Computed values

amorphous Si<sub>3</sub>N<sub>4</sub> surface with 4.3 NH<sub>2</sub> nm⁻² and 4.3 NH nm⁻², HfCl4 adsorbed on a full inhibitor layer of pinacolborane (bound by HBpin + H* → BC6H12O2* + H2; 1.7 per nm²), 1.16 nm² supercell, gas pressure 10 Pa by transition-state theory on HSE06-D3(BJ)//r2SCAN+rVV10 (remark: not checked against measurements; one patch of a glass that a learned potential made; the slab has a lower form; with estimated vibrations) => log10 of the equilibrium fractional coverage by the intact molecule at 250 °C, ignoring reactions 0.0
Ru (10-10), bare, MoCl5 adsorbed on a full inhibitor layer of aniline (bound by aniline → C6H6N* + ½ H2; 3.3 per nm²), 0.92 nm² surface unit cell by r2SCAN+rVV10 (remark: not checked against measurements; r2SCAN+rVV10's magnetism here may be an artefact; the adsorbed precursor is ionized, so this holds only at about one per cell) => adsorption energy of the intact molecule, negative when bound -2.10 eV